DFT results

[r2SCAN+rVV10 with HSE06 band edges] interface between CoAl(110) and Pb-terminated PbTiO3(100) (remark: the interface didn't stay intact): electron barrier = 0.76 eV
[r2SCAN with HSE06 band edges] α-Ga2O3(0001)–NbPt2 interface (remark: this method failed its lab check): electron barrier = 0.98 eV, hole barrier = 3.64 eV
[r2SCAN+rVV10 with HSE06 band edges] film of Tc(10-10) [P63/mmc] on Sr2In2O5(100) [Ima2] (remark: this method failed a lab check: a barrier's change between two metals on one substrate): electron barrier = 1.30 eV, hole barrier = 1.00 eV
[r2SCAN+rVV10 with HSE06 band edges] film of ScPt(110) [Pm-3m] on Rb2Se(110) [Fm-3m] (remark: this method failed a lab check: a barrier's change between two metals on one substrate): electron barrier = 0.25 eV, hole barrier = 2.38 eV
[r2SCAN meta-GGA] N-doped WSi2(110)/Si(001) interface (N on Si site), 1.12·10¹⁴ at./cm² (remark: another sort of site lies lower; an idealized interface; this method failed its lab check): electron barrier = 0.71 eV, hole barrier = 0.07 eV
[r2SCAN with hybrid band edges] 4H-SiC channel with an amorphous Sr2Y2O5 dielectric (remark: a learned potential made the glass; this method failed a lab check: barrier for electrons): electron barrier = -0.143 eV
[r2SCAN+rVV10 with HSE06 band edges] film of Mo(100) [Im-3m] on Ba2ZrO4(001) [I4/mmm] (remark: this method failed a lab check: a barrier's change between two metals on one substrate): electron barrier = 0.50 eV, hole barrier = 4.11 eV
[r2SCAN with HSE06 band edges] Ta3Sn on Si(111) (remark: this method failed its lab check): electron barrier = 0.37 eV, hole barrier = 0.75 eV
[r2SCAN+rVV10 with HSE06 band edges] PtS2 monolayer in contact with Au(110) (remark: this method failed a lab check: a barrier's change between two contacts, against spectra): electron barrier = 0.835 eV, hole barrier = 1.815 eV
[r2SCAN meta-GGA] Sb-doped Er3Si5(0001)/Si(111) interface (Sb on Si site), 1.3·10¹⁴ at./cm² (remark: the Fermi level reaches a band edge; a lone dopant may differ; an idealized interface; this method failed its lab check): electron barrier = 0.04 eV, hole barrier = 0.74 eV
[r2SCAN with HSE06 band edges] H-terminated diamond(110)–Pb interface (remark: this method failed its lab check): electron barrier = 4.90 eV, hole barrier = 0.40 eV
[r2SCAN with hybrid band edges] 4H-SiC channel with an amorphous Nb2Zr2O9 dielectric (remark: a learned potential made the glass; this method failed a lab check: barrier for electrons): electron barrier = -0.123 eV
[r2SCAN+rVV10 with HSE06 band edges] Fm-3m Ag(110) on F-43m BeTe(110) (remark: this method failed a lab check: a barrier's change between two metals on one substrate): electron barrier = 1.44 eV, hole barrier = 0.94 eV
[r2SCAN with HSE06 band edges] AlGaAs2(001)–Ag interface (remark: this method failed a lab check: a barrier's change between two contacts on one III–V crystal; this method failed a lab check: a barrier's change between two nitrides or other such compounds on Si or Ge): electron barrier = 1.14 eV, hole barrier = 0.60 eV
[r2SCAN+rVV10 with HSE06 band edges] film of InTe(111) [Fm-3m] on FeP2(001) [Pnnm] (remark: this method failed a lab check: a barrier's change between two metals on one substrate): electron barrier = 0.79 eV, hole barrier = 0.83 eV
[r2SCAN with HSE06 band edges] AlSb(110)–Nb3Sn interface (remark: this method failed its lab check): electron barrier = 0.81 eV, hole barrier = 0.76 eV
[r2SCAN with HSE06 band edges] c-BN(001)–Ir interface (remark: this method failed its lab check): electron barrier = 3.47 eV, hole barrier = 2.31 eV
[r2SCAN with hybrid band edges] 4H-SiC channel with an amorphous Al0.5Zr0.5O1.5N0.17 dielectric (remark: a learned potential made the glass; this method failed a lab check: barrier for electrons): electron barrier = 0.408 eV
[r2SCAN+rVV10 with HSE06 band edges] film of YSi2(101) [I41/amd] on BaCu2Se2(001) [Pnma] (remark: this method failed a lab check: a barrier's change between two metals on one substrate): electron barrier = 1.06 eV, hole barrier = 0.63 eV
[r2SCAN with HSE06 band edges] BAs(001)–LaS interface (remark: this method failed its lab check): electron barrier = 1.50 eV, hole barrier = 0.26 eV
[r2SCAN with HSE06 band edges] Rh3Se8 on 3C-SiC(001) (remark: this method failed its lab check): electron barrier = -0.10 eV, hole barrier = 2.32 eV
[r2SCAN with HSE06 band edges] InAs(001)–Cr3Ge interface (remark: this method failed its lab check): electron barrier = -0.73 eV, hole barrier = 0.98 eV
[r2SCAN with HSE06 band edges] Cd2SeTe(110)–TaSi2 interface (remark: this method failed a lab check: a barrier's change between two contacts on one III–V crystal; this method failed a lab check: a barrier's change between two nitrides or other such compounds on Si or Ge): electron barrier = 0.29 eV, hole barrier = 0.80 eV
[r2SCAN+rVV10 with HSE06 band edges] Fm-3m Co(110) on P3121 GeO2(10-11) (remark: this method failed a lab check: a barrier's change between two metals on one substrate): electron barrier = 0.88 eV, hole barrier = 4.56 eV